Simulation summary

We ran r²SCAN+rVV10 on MgZr3Ti2 [P4/mmm] and found that its density of states within about 0.4 eV of the Fermi level is 1.024 states/eV per atom.
We ran DFT (PBEsol) on tin at the arsenic position in orthorhombic Ba2As [Pnma, no. 62] (substituted fraction x = 1/8) and found that its density of states within about 0.4 eV of the Fermi level is 0.851 states/eV per atom.
When neutral antisite copper on the aluminum sublattice (9-fold site) in trigonal PtCu2Al2 [P3m1, no. 156] (cell size N_atoms = 30) is calculated with DFT (PBEsol), the density of states within about 0.4 eV of the Fermi level is 0.357 states/eV per atom.
When tetragonal CaSc2In3 [P4/mmm, no. 123] is calculated with HSE06 hybrid DFT, the density of states within about 0.4 eV of the Fermi level is 0.496 states/eV per atom.
When silver at the platinum position in trigonal Ir2Pt [P-3m1, no. 164] (substituted fraction x = 1/9) is calculated with r2SCAN meta-GGA, the density of states within about 0.4 eV of the Fermi level is 1.081 states/eV per atom.
We ran DFT (PBEsol) on a free-standing 2D crystal of PdZrWSe6 and found that its density of states within about 0.4 eV of the Fermi level is 0.274 states/eV per atom.
When a neutral nitrogen vacancy (site 1 of 4) in monoclinic Ga3B5N4As4 [Cm, no. 8] (cell size N_atoms = 32) is calculated with AM05, the density of states within about 0.4 eV of the Fermi level is 0.111 states/eV per atom.
We ran TPSS on gold at the palladium position in tetragonal LaPdGa2Al4 [P4/mmm, no. 123] (substituted fraction x = 1/4) and found that its density of states within about 0.4 eV of the Fermi level is 0.232 states/eV per atom.
We ran r²SCAN-L on a neutral Te vacancy (site 3 of 5) in Zr2Pd3Te10 [P-1] (30-atom cell) and found that its density of states within about 0.4 eV of the Fermi level is 0.428 states/eV per atom.
We ran DFT (PBEsol) on tetragonal Co5Se8 [I-4m2, no. 119] and found that its density of states within about 0.4 eV of the Fermi level is 0.669 states/eV per atom.
We ran r²SCAN+SOC on a neutral platinum vacancy in tetragonal SrPtZn [P4/nmm, no. 129] (cell size N_atoms = 24) and found that its density of states within about 0.4 eV of the Fermi level is 0.423 states/eV per atom.
We ran SG4 on sulfur at the oxygen position in rhombohedral La3ScO [R-3m, no. 166] (substituted fraction x = 1/7) and found that its density of states within about 0.4 eV of the Fermi level is 1.124 states/eV per atom.
We ran DFT (PBEsol) on hexagonal NbIrZn [P-62m, no. 189] and found that its density of states within about 0.4 eV of the Fermi level is 0.732 states/eV per atom.
We ran HISS on orthorhombic Ca6As3O2 [Fmmm, no. 69] and found that its density of states within about 0.4 eV of the Fermi level is 0.450 states/eV per atom.
When tungsten at the chromium position in tetragonal CrAl3 [I4/mmm, no. 139] (substituted fraction x = 1/8) is calculated with DFT (PBEsol), the density of states within about 0.4 eV of the Fermi level is 0.400 states/eV per atom, the spin polarisation near the Fermi level is -0.81 %, the net spin moment of the cell is 0.987 μB and the largest spin moment on one atom is 1.909 μB.
We ran DFT (PBEsol) on neutral antisite silicon on the tin sublattice (next to 2 C) in triclinic ordered SnSi2.5Ge0.5C3 [P1, no. 1] (cell size N_atoms = 28) and found that its density of states within about 0.4 eV of the Fermi level is 0.098 states/eV per atom.
We ran AM05 on a neutral native lanthanum interstitial in tetragonal La2Ni4P3 [I-4m2, no. 119] (cell size N_atoms = 36) and found that its density of states within about 0.4 eV of the Fermi level is 0.406 states/eV per atom.
We ran DFT (PBEsol) on a neutral cobalt vacancy in rhombohedral CoAg4Al3 [R3m, no. 160] (cell size N_atoms = 32) and found that its density of states within about 0.4 eV of the Fermi level is 0.415 states/eV per atom, its spin polarisation near the Fermi level is -5.01 %, its net spin moment of the cell is 1.121 μB and its largest spin moment on one atom is 0.337 μB.
When Fe substituting for Pt in ZrPtSi [P63mc] (1 in 12) is calculated with HSE06 hybrid DFT, the density of states within about 0.4 eV of the Fermi level is 0.201 states/eV per atom.
We ran r2SCAN meta-GGA on tetragonal FePt2Ni [P4/mmm, no. 123] and found that its density of states within about 0.4 eV of the Fermi level is 0.647 states/eV per atom, its spin polarisation near the Fermi level is -56.83 % and its largest spin moment on one atom is 3.417 μB.
When Ge substituting for Sn (6-fold site) in PdNiAu2Sn4 [P2/m] (1 in 16) is calculated with DFT (PBEsol), the density of states within about 0.4 eV of the Fermi level is 0.413 states/eV per atom.
When cadmium at the silver position in cubic PtAg3 [Pm-3m, no. 221] (substituted fraction x = 1/24) is calculated with DFT (PBEsol) (remark: doubtful: the k-mesh, or the interpolation on it, may be too coarse), the density of states within about 0.4 eV of the Fermi level is 0.311 states/eV per atom.
When tin at the gallium position (site 2 of 3) in orthorhombic ordered Mg0.5Zn1.5LaGa2 [C222, no. 21] (substituted fraction x = 1/12) is calculated with mBEEF, the density of states within about 0.4 eV of the Fermi level is 0.315 states/eV per atom.
When a neutral manganese vacancy (14-fold site) in rhombohedral Mn3Ga4 [R-3m, no. 166] (cell size N_atoms = 28) is calculated with DFT (PBEsol), the density of states within about 0.4 eV of the Fermi level is 0.625 states/eV per atom, the spin polarisation near the Fermi level is -48.47 %, the net spin moment of the cell is 27.12 μB and the largest spin moment on one atom is 2.688 μB.